Simulation summary

alpha-Al2O3 [R-3c], Hf on Al's site next to Si on Al's site, charge 0, C3 symmetry by HSE06 at r2SCAN's lattice => average distance between the defect Si atom and 3 neighboring O atoms 1.717 Å
polar orthorhombic hafnium oxide [Pca2_1], silicon-on-hafnium substitution adjacent to a titanium-on-hafnium substitution (SiHf–TiHf), charge state -1, C1 symmetry by HSE06 at r2SCAN's lattice => Si–O separation averaged over 3 neighbours of the defect's silicon atom (96-site supercell, single-k-point sampling) 1.779 Å
monoclinic gallium oxide, carbon-on-oxygen substitution adjacent to a silicon-on-gallium substitution (CO–SiGa), charge -1, at a 4-fold site of O and a 4-fold site of Ga, Cs symmetry by HSE06 at r2SCAN's lattice => average distance between the defect Si atom and 3 neighboring O atoms 1.687 Å, bond length r(C–Si) in the defect centre 1.767 Å
monoclinic zirconia, hafnium-on-zirconium substitution adjacent to a silicon-on-zirconium substitution (HfZr–SiZr), charge state -1, C1 symmetry by r2SCAN meta-GGA => average distance between the defect Si atom and 3 neighboring O atoms 1.672 Å, net integrated spin magnetization 1 μ_B